PBEsol run on layered hexagonal (held flat) GaN with Mg on 25% of the cation sites and Nb on 12.5% of the cation sites, stress-free, one quasi-random Ga30Mg12Nb6N48 cell (remark: not checked against measurements) finished: energy relative to the wurtzite-type (B4) structure = 190.5 meV per formula unit
harmonic transition-state theory on RPBE//rev-vdW-DF2 run on the reaction MoI4* + Si* → MoI3* + SiI* on Si-terminated tetragonal MoSi2(112) (remark: a lower path, on which other bonds change too, may exist) finished: 200 °C forward rate constant per site at unit coverages, log10(k/s⁻¹) = 2.3, 300 °C forward rate constant per site at unit coverages, log10(k/s⁻¹) = 4.1, 400 °C forward rate constant per site at unit coverages, log10(k/s⁻¹) = 5.3
HSE06 on r²SCAN geometries run on amorphous InGaZnO4 of low density (4.75 g/cm³), Ga atom (bonded to 4 O; 2.12 Å from the defect) at an O vacancy (charge +2; the missing O was bonded to 2 In, 1 Ga and 1 Zn; nearest metals Ga at 2.1 Å, In at 2.2 Å, In at 2.7 Å, Zn at 2.9 Å and Ga at 3.1 Å) (remark: such values missed their lab check; a learned potential made the glass; includes a lasting rearrangement of the glass) finished: quadrupole interaction constant C_Q of the ⁷¹Ga nucleus = 18.2 MHz
r²SCAN+rVV10//rev-vdW-DF2 run on elementary step SiHF₂* + * → SiHF* + F* on Ru(0001) (remark: the same calculation in rev-vdW-DF2 missed its lab check; further bonds break past the saddle) finished: E_TS − E_IS, with the adsorbed reactant as initial state = 1.14 eV
r²SCAN+rVV10 run on Pt-substitutional W in freestanding ML 1T-PtSe₂ (remark: not checked against measurements) finished: formation energy when neutral (from bcc W and fcc Pt) = 1.29 eV
r2SCAN run on near-interface Al_Ga plus F in an a-Al₂O₃/a-InGaZnO₄ stack, in the amorphous InGaZnO₄, 0.4 Å away from interface 1 (remark: one site in one model; includes a wider rearrangement of the stack; not checked against measurements) finished: binding energy relative to interstitial F 6.3 Å into amorphous InGaZnO₄, bound positive, Fermi level at the amorphous InGaZnO₄ valence band edge = 0.30 eV, F binding energy relative to interstitial F 6.3 Å into a-InGaZnO₄, positive if bound, E_F at midgap of a-InGaZnO₄ = -0.10 eV, E_b (positive if bound) vs. interstitial F 6.3 Å into amorphous InGaZnO₄, E_F at the conduction band minimum of amorphous InGaZnO₄ = -0.10 eV
ωB97X-D3(BJ) run on gaseous SnCl2(py), name: dichloro(pyridine)tin finished: Sn–Cl distance (center to ligand) = 2.396 angstrom, d(Sn–N) = 2.337 angstrom, Cl-Sn-Cl bond angle = 96 °, θ_Cl-Sn-N = 87 °
HISS run on H interstitial in an amorphous In-Ga mixed oxide (In:Ga = 3:1 by moles of metal), mean of the values at the individual sites (remark: a learned potential made the glass; not checked against measurements; some of its traps are shallow in r2SCAN, and may ionise in a larger cell) finished: (+1/-1) thermodynamic transition level below the conduction band edge = -0.64 eV, E_C − ε(+1/-1) after any downhill hop in each charge state = -0.64 eV, depth of the (+1/-1) level below the conduction band edge with only the hydride included in charge state -1 = -0.88 eV